DFT results

At the PET-OMat-S (machine-learned potential) level, a neutral In vacancy (4-fold site) in a sheet of ZnIn2S4 (28-atom cell, from the pure elements) shows an E_f of 3.22 eV.
According to r2SCAN+rVV10, a neutral Ir vacancy in MgIrAl2 [Fm-3m, No. 225] (32-atom cell, from the pure elements) (remark: doubtful: it includes the strain energy of another functional's geometry) has an E_f of 1.16 eV.
At the LDA level, a neutral Ga vacancy (site 1 of 2) in Ga2In3As5 [Cm, No. 8] (40-atom cell, from the pure elements) (remark: doubtful: it includes the strain energy of another functional's geometry) shows an E_f of 3.26 eV.
According to PBEsol, a neutral Al vacancy in InGa2AlO6 [R3] (40-atom cell, from the pure elements) has an E_f of 12.74 eV.
According to PW91, a neutral O vacancy (site 2 of 4) in NaLiI6O16 [P-4] (24-atom cell, from the pure elements) (remark: doubtful: it includes the strain energy of another functional's geometry) has an E_f of 0.85 eV.
At the PBEsol level, a neutral O interstitial defect in Hg [P6/mmm, No. 191] (27-atom cell, from the pure elements) shows an E_f of 0.02 eV.
At the MACE-MPA-0 (machine-learned potential) level, neutral interstitial C in Si4GeC3 [P-43m, No. 215] (32-atom cell, from the pure elements) shows an E_f of 1.00 eV.
According to PBE, a neutral Y vacancy in Na3CaYSe4 [P-43m] (36-atom cell, from the pure elements) has an E_f of 7.62 eV.
At the PBE level, a neutral O vacancy (6-fold site) in BaSrTi2O6 [R3m, No. 160] (30-atom cell, from the pure elements) shows an E_f of 5.19 eV.
At the MACE-MPA-0 (machine-learned potential) level, a neutral Mn-on-Au antisite in AuMn [Pm-3m] (32-atom cell, Mn-rich) (remark: doubtful) shows an E_f of 0.97 eV.
At the PBE+D3(BJ) level, neutral interstitial Cl in β-ZrNCl (24-atom cell, from the pure elements) shows an E_f of 2.70 eV.
At the rev-vdW-DF2 level, a neutral Cu interstitial defect in NbWSe2Te2 [P-6m2, No. 187] (24-atom cell, from the pure elements) shows an E_f of 0.12 eV.
According to PBEsol, a neutral H interstitial defect in TaWN2 [Pmm2, No. 25] (24-atom cell, from the pure elements) (remark: doubtful: it includes the strain energy of another functional's geometry) has an E_f of 1.39 eV.
According to r2SCAN, a neutral N vacancy in HfN [I4/mmm, No. 139] (under +0.75% of biaxial strain in the (001) plane, 32-atom cell, N-rich) has an E_f of 3.23 eV.
According to PBE, neutral antisite K on the Cs sublattice in elpasolite Cs2KScCl6 [Fm-3m, No. 225] (30-atom cell, from the pure elements) has an E_f of 0.48 eV.
At the rSCAN level, a neutral O vacancy (site 3 of 3) in SiO2 [I-4m2] (30-atom cell, O-rich) (remark: doubtful: it includes the strain energy of another functional's geometry) shows an E_f of 6.30 eV.